{"compound": "AcPdPt₂Ga₂", "space_group": "P-3m1, trigonal", "method": "DFT-r2SCAN", "electronic density of states N(E_F) with SO coupling [per eV per atom]": 0.34}